Calculated properties

| Compound | System | Theory | Remark | Result |
|---|---|---|---|---|
| InGaZnO4 (amorphous, low density, 5.24 g/cm³) | In atom (neighbours O at 2.09, 2.10 and 2.15 Å; H at 1.75 Å; nearest metal Ga at 3.05 Å; 1.75 Å from the defect) at an O vacancy holding one H (charge 0; as H on metal; the missing O was bonded to 2 In and 2 Zn; nearest metals In at 2.1 Å, Zn at 2.4 Å, In at 2.4 Å, Zn at 2.6 Å and Ga at 4.1 Å) | r2SCAN | a learned potential made the glass; this form is never the stable one in HSE06 | local s spin magnetization inside the PAW sphere 0.028 electrons; p contribution to the atom's net spin in its projector augmented-wave (PAW) sphere 0.019 electrons; local d spin magnetization in the PAW sphere 0.001 electrons |
| amorphous InGaZnO_x (In/Ga/Zn molar ratio 1/3/6) | Zn atom (neighbours O at 1.90, 1.95, 2.05 and 2.07 Å; nearest metal Zn at 2.83 Å; 4.55 Å from the defect) at an O vacancy (charge +1; the missing O was bonded to 1 In, 2 Ga and 1 Zn; nearest metals Ga at 1.7 Å, Zn at 2.2 Å, In at 2.6 Å, Ga at 2.8 Å and Ga at 3.1 Å) | LAK on r2SCAN geometries | a learned potential made the glass; this form is never the stable one in HSE06 | local s spin magnetization inside the PAW sphere 0.004 electrons; p contribution to the atom's net spin in its projector augmented-wave (PAW) sphere 0.002 electrons; local d spin magnetization in the PAW sphere 0.001 electrons |
| Ga2O3 in the amorphous state | Ga atom (neighbours O at 1.83, 1.89, 1.91 and 1.96 Å; nearest metal Ga at 3.00 Å; 1.88 Å from the defect) at an O vacancy (charge +1; the missing O was bonded to 3 Ga; nearest metals Ga at 1.6 Å, Ga at 1.9 Å, Ga at 2.3 Å, Ga at 3.0 Å and Ga at 3.7 Å) | r2SCAN | a learned potential made the glass; this form is never the stable one in HSE06 | local s spin magnetization inside the PAW sphere 0.019 electrons; p contribution to the atom's net spin in its projector augmented-wave (PAW) sphere 0.024 electrons; local d spin magnetization in the PAW sphere 0.012 electrons |
| amorphous oxide of Ga and Zn in the atomic ratio 5:1 | Ga atom (neighbours O at 1.84, 1.86, 1.87 and 1.95 Å; nearest metal Ga at 2.96 Å; 3.73 Å from the defect) at an O vacancy (charge +1; the missing O was bonded to 3 Ga; nearest metals Ga at 1.7 Å, Ga at 1.8 Å, Ga at 2.3 Å, Ga at 3.4 Å and Ga at 3.4 Å) | HSE06 on r2SCAN geometries | a learned potential made the glass; this form is never the stable one in HSE06 | local s spin magnetization inside the PAW sphere 0.002 electrons; p contribution to the atom's net spin in its projector augmented-wave (PAW) sphere 0.002 electrons; local d spin magnetization in the PAW sphere 0.001 electrons |
| amorphous Ga-Zn oxide (Ga:Zn = 2:1) | O atom (neighbours Ga at 1.85 Å (which has 4 O), Zn at 1.91 Å (4 O), Ga at 1.92 Å (5 O); 2.63 Å from the defect) at an O vacancy (charge +1; the missing O was bonded to 3 Ga; nearest metals Ga at 1.9 Å, Ga at 2.1 Å, Ga at 2.4 Å, Ga at 2.8 Å and Zn at 3.1 Å) | HSE06 on r2SCAN geometries | a learned potential made the glass; this form is never the stable one in HSE06 | local s spin magnetization inside the PAW sphere 0.005 electrons; p contribution to the atom's net spin in its projector augmented-wave (PAW) sphere 0.060 electrons |
| amorphous InGaZnO_x (In/Ga/Zn molar ratio 1/2/1) | Ga atom (neighbours O at 1.81, 1.85 and 1.97 Å; nearest metal Ga at 2.87 Å; 1.75 Å from the defect) with the most spin in its sphere at an O vacancy (charge +1; the missing O was bonded to 1 In and 2 Ga; nearest metals Ga at 1.7 Å, In at 2.0 Å, Ga at 2.4 Å, Zn at 2.7 Å and Ga at 3.6 Å) | r2SCAN | a learned potential made the glass; this form is never the stable one in HSE06 | local s spin magnetization inside the PAW sphere 0.079 electrons; p contribution to the atom's net spin in its projector augmented-wave (PAW) sphere 0.092 electrons; local d spin magnetization in the PAW sphere 0.008 electrons |
| amorphous InGaZnO_x (In/Ga/Zn molar ratio 1/1/4) | O atom (neighbours Zn at 1.89 Å (which has 3 O), Zn at 1.99 Å (4 O), In at 2.22 Å (4 O), In at 2.35 Å (6 O); 2.11 Å from the defect) at an O vacancy holding one H (charge 0; as H on metal; the missing O was bonded to 2 In and 2 Zn; nearest metals In at 1.9 Å, In at 2.2 Å, Zn at 2.3 Å, Zn at 2.5 Å and In at 3.5 Å) | r2SCAN | a learned potential made the glass; it may ionize in a larger cell; this form is never the stable one in HSE06 | local s spin magnetization inside the PAW sphere 0.005 electrons; p contribution to the atom's net spin in its projector augmented-wave (PAW) sphere 0.062 electrons |